DFT results

Q: What does DFT-r2SCAN give for a titanium interstitial defect in monoclinic hafnium oxide in P2$_{1}$/c (total spin moment of 0 μB in the +2 charge state and 1 μB in the +1 charge state) (remark: the spin is unsure; a lower electronic state was found; the host also self-traps holes; such barriers missed their lab check, and real ones can be far lower)?
A: The classical hole capture barrier at charge +1 from the configuration coordinate diagram is 2.02 eV and the Marcus activation energy for hole capture by the defect in charge state +1 is 1.94 eV.